Computed values

We ran PBE on Al on a lattice site (Al_Ge) (site 2 of 2) in 4H-Ge in P6_3/mmc (1-in-32 replacement) and found that its substitution energy is 0.26 eV.

When a neutral N vacancy (site 2 of 2) in β-Ge3N4 in P63/m (28-atom cell) is calculated with PBE (remark: doubtful), the total spin moment per cell is 0.406 μ_B and the maximum spin magnetic moment on a single atom is 0.050 μ_B.